Calculations on a Mg dopant on an Ag site (Mg_Ag) in chalcopyrite silver indium selenide in I-42d (1-in-8 replacement) with SevenNet-l3i5 (machine-learned potential) yield a ΔE_sub of -1.81 eV.